First-principles data

compound & space group & case & theory & result \\
\hline
AlGa7Se7Te & No. 156 & P = 1 GPa & HSE06+D3 & volume strain εV -4.094 % \\
Y3Au2Al7 & R-3m & - & PBEsol & enthalpy of formation -0.6 eV per atom \\